DFT results

Task: estimate the GFN1-xTB (tight binding) result for Sb substituting for W in W2MoNbS8 (space group P-6m2) (1 in 6) (remark: doubtful: it relaxed to a cell whose proportions differ from the given one's by over 8%).
Answer: DOS near EF (about ±0.4 eV) 0.336 states/eV per atom

Q: What does vdW-DF2 give for a substitutional Ga impurity at the Zn site (Ga_Zn) in CuZn (space group R-3m) (1 in 16)?
A: The DOS near EF (about ±0.4 eV) is 0.252 states/eV per atom.

Task: estimate the rev-vdW-DF2 result for ordered Sn0.5Ge0.5 (space group F-43m).
Answer: DOS near EF (about ±0.4 eV) 0.075 states/eV per atom

Q: What does PBEsol give for Ru7Rh3 (space group P3m1)?
A: The DOS near EF (about ±0.4 eV) is 0.957 states/eV per atom.

Task: estimate the revPBE result for Pd (remark: doubtful).
Answer: DOS near EF (about ±0.4 eV) 1.570 states/eV per atom

Task: estimate the r2SCAN+rVV10 result for HfZrH4 (space group Imma).
Answer: DOS near EF (about ±0.4 eV) 0.196 states/eV per atom

Task: estimate the PBEsol result for a substitutional Si impurity at the C site (Si_C) in Ge7C (space group P-43m) (1 in 4).
Answer: DOS near EF (about ±0.4 eV) 0.075 states/eV per atom

Q: What does PBEsol give for a neutral Pt vacancy (V_Pt) in Cu3Au-type PtCu3 (32-atom cell)?
A: The DOS near EF (about ±0.4 eV) is 0.405 states/eV per atom.